Simulation summary

Calculations on Si_N-Ti_Si in β-N4Si3 (space group P6_3/m, #176) (charge +3, spin 1, on the N site with 3 Si at a mean 1.74 Å, about Cs symmetry, nucleus: Si with 4 N at 1.72 to 1.78 Å, 3.99 Å from the atom with the most spin, mean of 2 alike) with HSE06 (remark: the isotropic part lacks core polarization) yield a Si-29 contact hyperfine constant of -4.95 MHz and a ²⁹Si anisotropic hyperfine parameter b (with A∥ = a + 2b) of -0.48 MHz.
Calculations on Al on Si's site next to O on C's site in 4H-SiC (space group P63mc) (4H polytype, charge 0, spin 1/2, on the hexagonal site of C and the quasi-cubic site of Si, about C1 symmetry, nucleus: Si with 4 C at 1.87 to 1.89 Å, 2.9 Å from the atom with the most spin, the highest in isotropic coupling's size of 3 such) with HSE06 (remark: the isotropic part lacks core polarization) yield a Si-29 contact hyperfine constant of -40.5 MHz and a ²⁹Si anisotropic hyperfine parameter b (with A∥ = a + 2b) of -2.24 MHz.